First-principles data

In$_2$PtSc [#139], (100)-oriented surface, 4.5 Å thin film by PBEsol => work function Φ 4.08 eV
Au$_2$Zn$_3$ [#43], (100)-oriented surface, 9.2 Å thin film by r2SCAN => work function Φ 4.68 eV
CuGaHf$_2$ [#225], (110)-oriented surface, 6.9 Å thin film by PBEsol => work function Φ 4.34 eV
Cu$_2$I$_3$ [#9], (010)-oriented surface, 6.1 Å thin film by BEEF-vdW => work function Φ 6.08 eV
AlInSc, (11$\bar{2}$0) surface slab, around 14 angstroms thick, outermost aluminum swapped out for cadmium by r2SCAN => work function Φ 4.40 eV
Ir8Cu [I4/mmm], (110) surface, 11.4 Å film by HSEsol => work function Φ 5.82 eV
CNbTa [#156], (11$\bar{2}$0)-oriented surface, 4.7 Å thin film by r2SCAN => work function Φ 3.46 eV
AgPdSn$_4$ [#123], (101)-oriented surface, 7.6 Å thin film by HSE06 => work function Φ 4.23 eV
YbCuSb2, (100) film, about 13 Å thick, with Y for the outermost Yb by HSE06 => work function Φ 4.13 eV
Co$_4$Ge$_4$Sn$_2$Y [#121], (001)-oriented surface, 12.5 Å thin film by PBEsol => work function Φ 4.83 eV
NpS$_2$ [#129], (001)-oriented surface, 22.4 Å thin film by HSE06 => work function Φ 5.11 eV
Y4RhNi [C2/c], (001) surface, 5.0 Å film by SOGGA => work function Φ 2.94 eV
N$_3$ScZr$_2$ [#164], (10$\bar{1}$0)-oriented surface, 5.5 Å thin film by r2SCAN => work function Φ 3.98 eV
NbV$_5$W$_4$ [#123], (110)-oriented surface, 8.6 Å thin film by LDA => work function Φ 4.95 eV
La5YAg4 [P4/mmm], (101) surface, 11.0 Å film by PBEsol => work function Φ 3.42 eV
Ba$_6$CaSr$_8$ [#148], (0001)-oriented surface, 8.5 Å thin film by PBEsol => work function Φ 2.63 eV
Mg2LaAu4Zn [R-3m], (11-20) surface, 4.5 Å film by HSE06 => work function Φ 3.81 eV
GeNbTi [#189], (10$\bar{1}$0)-oriented surface, 11.9 Å thin film by HSE06 => work function Φ 4.09 eV
Ba$_3$CaSr$_2$ [#65], (100)-oriented surface, 6.6 Å thin film by r2SCAN => work function Φ 2.33 eV
NiAs-type titanium monosulphide, (11$\bar{2}$0)-oriented surface, 11.2 Å thin film by AM05 => work function Φ 3.65 eV
Rh$_4$Ru [#87], (001)-oriented surface, 5.7 Å thin film by PBEsol => work function Φ 5.00 eV
Hf$_5$NiRu$_4$ [#123], (110)-oriented surface, 4.5 Å thin film by PBEsol => work function Φ 4.11 eV
NbS$_3$SeW, bromine atom occupying a selenium lattice site (BrSe) in a sheet, 1 of 6 replaced by r²SCAN-L (remark: doubtful) => work function Φ 5.81 eV
Hf$_2$Ta$_3$, (001) surface slab, approximately 9 Å thick, {433} in cubic notation, with scandium replacing the outermost hafnium by PBEsol => work function Φ 3.25 eV
AsSc$_3$Te [#11], (100)-oriented surface, 6.4 Å thin film by PBEsol => work function Φ 2.84 eV
PtSr$_2$Zn [#11], (010)-oriented surface, 6.6 Å thin film by BEEF-vdW => work function Φ 2.99 eV
TiZn$_6$Zr$_5$ [#65], (010)-oriented surface, 20.7 Å thin film by HSE06 => work function Φ 3.97 eV
PtRuTa$_2$ [#12], (001)-oriented surface, 9.7 Å thin film by r2SCAN => work function Φ 4.31 eV
Ag$_4$AlAu [#65], (010)-oriented surface, 18.8 Å thin film by r2SCAN (remark: doubtful: the k-mesh, or the interpolation on it, may be too coarse) => work function Φ 4.31 eV
Ge$_2$LaNi [#63], (001)-oriented surface, 4.2 Å thin film by r2SCAN => work function Φ 3.77 eV
Nb$_7$Rh$_6$ [#166], (10$\bar{1}$1)-oriented surface, 8.9 Å thin film by r2SCAN => work function Φ 4.23 eV
LaNiP$_2$Sc [#186], (10$\bar{1}$0)-oriented surface, 13.8 Å thin film by PBEsol => work function Φ 3.21 eV